First-principles data

According to DFT (r2SCAN), the strontium gold antimonide SrAu4Sb4 (I4/m, No. 87) (using the SrAu4Bi4 cell parameters) has a mean nearest-neighbour (NN) spacing of 2.768 Å and an average of the 4 shortest interatomic distances from the Sb site of 2.733 Å. According to HSE06+D3(BJ), As2SSe2 (R-3m, No. 166) (at p = 2 GPa) has a computed minimum direct energy gap of 0.508 eV. According to hybrid DFT (HSE06), In2Ga2NAs3 (P3m1) has a DOS within ~0.2 eV of EF of 0.086 states/eV per atom. According to rev-vdW-DF2, Al3In4N4P3 (Imm2, No. 44) has a DOS within ~0.4 eV of EF of 0.070 states/eV per atom. According to DFT (r2SCAN), the potassium aluminum tantalum oxide KAl2TaO6 (R-3, No. 148) has a computed bandgap of 4.73 eV. According to DFT-PBEsol, ordered SnPbSe0.5Te1.5 (C2/m, No. 12) has a heat of formation of -0.36 eV per atom. At the DFT-PBEsol level, the potassium actinium bismuth telluride K2AcBiTe4 (P2/m, No. 10) (remark: doubtful) shows a CBM effective mass of 0.23 m_0. At the DFT (r2SCAN) level, the gold indium antimonide Au2In2Sb (P3m1, No. 156) shows a DOS within ~0.2 eV of EF of 0.376 states/eV per atom. At the DFT-PBEsol level, SrAu2SnSe4 (I222) shows a cell volume per atom of 27.0 Å^3/atom. At the MACE-MPA-0 (machine-learned potential) level, intermetallic Ni7Au2 (P-62m, No. 189) shows a heat of formation of 0.17 eV per atom. At the DFT-PBEsol level, the magnesium vanadium oxide MgV2O5 (Cmcm, No. 63) (ε_[001] = +1.2%, uniaxial) shows a cell volume per atom of 12.6 Å^3/atom. At the DFT (LDA) level, the chromium bromide CrBr2 (Cmc2_1, No. 36) (remark: not the ground state) shows a cell volume per atom of 24.1 Å^3/atom.